Simulation summary

Formula; Space group; Method; Density of states within about 0.2 eV of the Fermi energy [states/eV per atom]; Fermi-surface average of v_F [10⁵ m/s]
WMoRh2; I4/mmm; vdW-DF-cx; 0.506; 6.951